Simulation summary

[HSE06 hybrid DFT] bixbyite In2O3 (#206), (Si_{In} + Al_{In}) complex (remark: the host may rearrange around Al_In–Si_In(+3)): Eb for (Al_{In}–Si_{In})³⁺ from Al_{In}⁺ + Si_{In}⁺ + h⁺ (positive = bound) = 0.63 eV